Simulation summary

[DFT-HSE06] HfTa2Nb2 [R-3m]: density of states within about 0.2 eV of the Fermi level = 1.108 states/eV per atom
[r2SCAN+SOC] Ca3Pd2 [P4/mbm], neutral V_Pd center, calcium-rich, 30 atoms/cell (remark: doubtful: it includes the strain energy of another functional's geometry): formation energy = 0.02 eV
[TASK] MgBe2Se3 (010) surface [Cc], thickness t = 11.5 Å: electron affinity = 1.87 eV
[DFT-r2SCAN] ordered Ba2Si0.5Ge0.5 (11-20) surface [R-3m], thickness t = 13.9 Å: work function = 2.36 eV